Calculated properties

r2SCAN run on hexagonal WO3 (tungstia) (space group P6/mmm) finished: lattice parameter a = 3.604 angstrom, unit-cell edge length c = 3.772 angstrom, density ρ = 9.074 g/cc, average nearest-neighbor distance ⟨dNN⟩ = 1.983 angstrom [experiment: WO3 (P21/c): density = 7.16 g/cm³ (crystalline, approximate)]
HSE06 run on Pd3Ni13 (space group P-6m2), at 5 GPa finished: theoretical band gap Eg = 0.00 eV
vdW-DF-C09 run on Co4AgCu (space group Amm2) finished: net magnetic moment μ = 1.12 μB per atom
SG4 run on tetragonal Co4PtAl5 (space group P4/mmm) finished: electronic DOS in a window of about ±0.2 eV centered on the Fermi energy = 0.355 states/eV per atom
r2SCAN run on TiCoPtAl (space group P4222) finished: electronic DOS in a window of about ±0.4 eV centered on the Fermi energy = 0.845 states/eV per atom
LDA run on orthorhombic AgCu2Al4 (space group Cmmm) finished: electronic DOS in a window of about ±0.2 eV centered on the Fermi energy = 0.307 states/eV per atom
r2SCAN run on zinc metagermanate ilmenite, -1.5% biaxial strain parallel to (11-20) finished: unit-cell edge length c = 13.66 angstrom, density ρ = 6.354 g/cc, average nearest-neighbor distance ⟨dNN⟩ = 1.888 angstrom, distance from oxygen to the closest atom in its first coordination shell = 1.857 angstrom, longest center-to-vertex distance in the O coordination polyhedron = 1.998 angstrom, ε⊥ (normal to the (11-20) plane) = 1.106 % [experiment: ZnGeO3 (ilmenite type, high-pressure phase, R-3): a = 4.957, c = 13.86 Å]
HSE06+D3 run on C5H5Cl3Hf (space group P21/m), at 1.5 GPa finished: theoretical minimum direct band gap = 5.003 eV, harmonic average of the effective mass of holes over crystal directions = 2.844 m₀
r2SCAN run on monoclinic CsTlIn2ICl3 (space group Pm) finished: volume = 38.3 Å^3/atom
PBEsol run on trigonal ordered CsLaTe0.5Se1.5 (space group P3m1), +3% biaxial strain parallel to (11-20) finished: harmonic average of the effective mass of holes over crystal directions = 0.674 m₀, elastic strain energy = 11.64 meV per atom, direction-averaged in-plane stress σip (positive for tension) = 1.694 GPa
LDA run on D019 WCo3 finished: electronic DOS in a window of about ±0.2 eV centered on the Fermi energy = 0.999 states/eV per atom
HSE06 run on tetragonal Ta3Cu5 (space group P4/mmm) finished: electronic DOS in a window of about ±0.2 eV centered on the Fermi energy = 0.605 states/eV per atom
GAM run on orthorhombic Hf5ZrMnCd5 (space group Imm2) finished: theoretical band gap Eg = 0.00 eV
LDA run on trigonal TiSnPtS6 (space group P3m1), +1.6% biaxial strain parallel to (0001) finished: theoretical minimum direct band gap = 0.259 eV
HSE06 run on monoclinic CoPtIr2Ge2Si6 (space group Pm), -1% biaxial strain parallel to (001) finished: volume = 15.0 Å^3/atom
PBEsol run on rhombohedral Mg7S5Se2 (space group R-3m), -1.6% biaxial strain parallel to (0001) finished: volume = 17.7 Å^3/atom
TASK run on rhombohedral AlZn2SbO6 (space group R3), in the ScZn2SbO6 lattice finished: average electron effective mass = 0.31 m₀
r2SCAN run on cubic CaPtSn (space group P213) finished: heat of formation = -0.85 eV/atom
r2SCAN+SOC run on monoclinic LuGa3C3 (space group Cc) (remark: doubtful: it includes the strain energy of another functional's geometry) finished: heat of formation = 0.19 eV/atom
PBEsol run on CsMg4SbBi2 (space group P4/mmm) finished: harmonic average of the effective mass of holes over crystal directions = 0.258 m₀, GH = 14.89 GPa, Hill-averaged Young's modulus = 36.58 GPa, C11 = 57.34 GPa, C12 = 10.09 GPa
HSE06 run on orthorhombic ordered Hf2Te0.5S0.5 (space group Amm2) (remark: doubtful: it includes the strain energy of another functional's geometry) finished: E − E(P-6m2 order, 0% unlike pairs) = 40.49 meV per atom
HSE06 run on trigonal Cs2LiCrBr6 (space group P-3m1), 120° magnetic spiral finished: theoretical band gap Eg = 3.15 eV
PBEsol run on orthorhombic NiTiPt (space group Imma), at 4.5 GPa finished: electronic DOS in a window of about ±0.2 eV centered on the Fermi energy = 0.561 states/eV per atom
PBEsol run on orthorhombic Mo2PtCo5 (space group Amm2) finished: heat of formation = -0.11 eV/atom
LDA run on monoclinic Ag2HgSiSe3Te (space group Cm), +1.5% equibiaxial strain in (010), other strain components zero finished: theoretical band gap Eg = 0.00 eV
HSE06+D3 run on triclinic C10H14O4Pt (space group P-1), at 1.5 GPa finished: theoretical band gap Eg = 3.53 eV
r2SCAN+rVV10 run on hexagonal MoRuGe (space group P-6m2) finished: heat of formation = -0.14 eV/atom
r2SCAN run on monoclinic Pb4SnSTe2Se2 (space group C2/m) finished: heat of formation = -0.52 eV/atom
B3PW91 run on triclinic C7H7NO3Te (space group P-1) finished: theoretical minimum direct band gap = 3.045 eV
SevenNet-0 (machine-learned potential) run on rhombohedral CdNiC2O6 (space group R-3) finished: lowest zone-center optical phonon frequency (negative if imaginary) = 119.6 1/cm
OFR2 run on tetragonal La4O3 (space group I4/mmm) finished: heat of formation = -2.53 eV/atom
BLYP run on B2 CoGa (space group Pm-3m), +1.2% axial strain in the [001] direction finished: electronic DOS in a window of about ±0.2 eV centered on the Fermi energy = 0.761 states/eV per atom, ⟨vF⟩ = 2.519 10⁵ m/s, elastic strain energy = -0.075 meV per atom, uniaxial stress σ (positive in tension) = 0.069 GPa